Computed values

With vdW-DF-cx, we obtain for a 2D sheet of gamma-diindium trisulfide [P-3m1] (3 layers) an ionization potential of 6.73 eV.
With DFT-PBEsol, we obtain for the (001) surface of Mn2Fe3 [C2/m] (13.3 Å film) a density of states within about 0.2 eV of the Fermi level of 1.147 states/eV per atom, a spin polarisation near the Fermi level of 33.74 % and a largest spin moment on one atom of 3.279 μB.
Calculations on the (100) surface of C54 TiSi2 [Fddd] (3.6 Å film) with DFT-PBE yield a surface energy of 1.91 J/m².
Calculations on ZrSn3S8 [R-3m] with LAK yield a calculated widest gap near the Fermi level of 1.242 eV and a calculated gap between filled and empty levels of 1.242 eV.
Calculations on a (110)-oriented surface of dipotassium triselenide [Cmc2_1] (12.0 Å film) with HSE06@PBE yield a calculated band gap of 1.73 eV.
Calculations on rhenium incorporated on the molybdenum sublattice (site 3 of 4) in Mo4S7Se [P3m1] (1 in 16) with DFT (r2SCAN) (remark: doubtful: it includes the strain energy of another functional's geometry) yield a substitution energy of 1.92 eV.
Calculations on N substituting for O in alpha-quartz SiO2 [P3121] (1 in 18) with PBE+D3(BJ) yield a net spin moment of the cell of 1 μB and a largest spin moment on one atom of 0.910 μB.
With hybrid DFT (HSE06), we obtain for a (110)-oriented surface of cubic scandium(III) nitride (16.0 Å film) a calculated smallest direct gap of 1.461 eV. As measured, bulk ScN (rock-salt, Fm-3m) has a smallest direct gap of 2.1 eV.